Compound, Space group, Functional, Result
Co2GaAl intermetallic, #225, DFT-r2SCAN, "electrons per atom (filled shells, Co 3d) 8.0; band centre from the Fermi level (filled shells, Co 3d) -2.08 eV; electrons per atom (filled shells, Ga 4s) 1.0; band centre from the Fermi level (filled shells, Ga 4s) -8.11 eV; electrons per atom (filled shells, Ga 4p) 2.4; band centre from the Fermi level (filled shells, Ga 4p) -4.66 eV"
Mg6RuZn12 intermetallic, #148, DFT-r2SCAN, "electrons per atom (filled shells, Ru 4d) 8.2; band centre from the Fermi level (filled shells, Ru 4d) -2.07 eV; electrons per atom (filled shells, Zn 3d) 10; band centre from the Fermi level (filled shells, Zn 3d) -7.63 eV"
W2NiIr intermetallic, #25, DFT-r2SCAN, "electrons per atom (filled shells, W 5d) 5.0; band centre from the Fermi level (filled shells, W 5d) -2.95 eV; electrons per atom (filled shells, Ni 3d) 8.8; band centre from the Fermi level (filled shells, Ni 3d) -2.17 eV; electrons per atom (filled shells, Ir 5d) 7.8; band centre from the Fermi level (filled shells, Ir 5d) -3.86 eV"
Y4Mg3Co intermetallic, #123, DFT-r2SCAN, "electrons per atom (filled shells, Y 4d) 2.4; band centre from the Fermi level (filled shells, Y 4d) -1.25 eV; electrons per atom (filled shells, Co 3d) 7.8; band centre from the Fermi level (filled shells, Co 3d) -1.92 eV"
Ti4Nb2In intermetallic, #12, DFT-r2SCAN, "electrons per atom (filled shells, Ti 3d) 2.9; band centre from the Fermi level (filled shells, Ti 3d) -1.27 eV; electrons per atom (filled shells, Nb 4d) 4.4; band centre from the Fermi level (filled shells, Nb 4d) -1.62 eV; electrons per atom (filled shells, In 5s) 1.1; band centre from the Fermi level (filled shells, In 5s) -6.34 eV"
Ba2AcNpS6 (barium actinium neptunium sulfide), #14, r2SCAN+rVV10, "electrons per atom (filled shells, Ba 5p) 6.0; band centre from the valence band top (filled shells, Ba 5p) -12.25 eV; electrons per atom (filled shells, Ac 6d) 1.9; electrons per atom (filled shells, Ac 5f) 0.5; band centre from the valence band top (filled shells, Ac 5f) -2.26 eV; electrons per atom (filled shells, Np 6d) 2.6"
ScRuSb (scandium ruthenium antimonide), #62, DFT-r2SCAN, "electrons per atom (filled shells, Sb 5p) 3.5; band centre from the Fermi level (filled shells, Sb 5p) -4.07 eV"
MgCrTeO6, #163, DFT-r2SCAN, "electrons per atom (filled shells, O 2p) 5.0; band centre from the Fermi level (filled shells, O 2p) -3.32 eV"
La2O2(O2), #71, DFT-r2SCAN, "electrons per atom (filled shells, La 5d) 1.1; band centre from the valence band top (filled shells, La 5d) -2.39 eV; electrons per atom (filled shells, La 4f) 0.2; band centre from the valence band top (filled shells, La 4f) -1.57 eV; electrons per atom (filled shells, O 2p) 4.5; band centre from the valence band top (filled shells, O 2p) -2.37 eV"
Co4SnS8, F-43m, DFT-r2SCAN, "electrons per atom (filled shells, Co 3d) 7.7; band centre from the valence band top (filled shells, Co 3d) -1.45 eV; electrons per atom (filled shells, Sn 5s) 1.2; band centre from the valence band top (filled shells, Sn 5s) -8.64 eV; electrons per atom (filled shells, Sn 5p) 1.9; electrons per atom (filled shells, S 3p) 4.5"
YVSb3, Pbcm, DFT-r2SCAN, "electrons per atom (filled shells, Y 4d) 2.1; band centre from the Fermi level (filled shells, Y 4d) -2.82 eV; electrons per atom (filled shells, V 3d) 4.0; band centre from the Fermi level (filled shells, V 3d) -1.49 eV; electrons per atom (filled shells, Sb 5s) 1.6; band centre from the Fermi level (filled shells, Sb 5s) -9.52 eV"
La2ZnScSe5 (lanthanum zinc scandium selenide), #36, DFT-r2SCAN, "electrons per atom (filled shells, La 5d) 1.8; electrons per atom (filled shells, La 4f) 0.2; band centre from the Fermi level (filled shells, La 4f) -3.04 eV; electrons per atom (filled shells, Zn 3d) 10; band centre from the Fermi level (filled shells, Zn 3d) -8.70 eV; electrons per atom (filled shells, Sc 3d) 1.7"
SrAg3Si (strontium silver silicide), #129, DFT-r2SCAN, "electrons per atom (filled shells, Ag 4d) 9.8; band centre from the Fermi level (filled shells, Ag 4d) -5.37 eV; electrons per atom (filled shells, Si 3p) 3.6; band centre from the Fermi level (filled shells, Si 3p) -2.99 eV"
RbTlS5, Cm, r2SCAN+rVV10, "electrons per atom (filled shells, Rb 4p) 6.0; band centre from the valence band top (filled shells, Rb 4p) -10.73 eV; electrons per atom (filled shells, Tl 6s) 1.9; band centre from the valence band top (filled shells, Tl 6s) -4.44 eV; electrons per atom (filled shells, Tl 6p) 1.0; electrons per atom (filled shells, S 3p) 4.3"
K3Br2Cl, P-3m1, r2SCAN+rVV10, "electrons per atom (filled shells, K 3p) 6.0; band centre from the valence band top (filled shells, K 3p) -11.39 eV; electrons per atom (filled shells, Br 4p) 5.8; band centre from the valence band top (filled shells, Br 4p) -0.47 eV; electrons per atom (filled shells, Cl 3p) 5.8; band centre from the valence band top (filled shells, Cl 3p) -1.00 eV"
Ga2AlCrO6 (gallium aluminum chromium oxide), #146, r2SCAN+U, "electrons per atom (filled shells, Ga 4s) 0.5; band centre from the valence band top (filled shells, Ga 4s) -6.39 eV; electrons per atom (filled shells, Ga 4p) 0.7; band centre from the valence band top (filled shells, Ga 4p) -4.44 eV; electrons per atom (filled shells, Al 3p) 0.6; band centre from the valence band top (filled shells, Al 3p) -4.49 eV"